First-principles data

- NaLa2Ga3GeAs4O2 in P21/m: HSE06 net magnetic moment μ 0.0 Bohr magnetons per atom
- cubic RuAl3 in Pm-3m, No. 221: r2SCAN net magnetic moment μ 0.0 Bohr magnetons per atom
- orthorhombic MgSiAs2 in Pna21, No. 33: r²SCANh net magnetic moment μ 0.0 Bohr magnetons per atom
- Cs2BiSb in P212121: r2SCAN net magnetic moment μ 0.0 Bohr magnetons per atom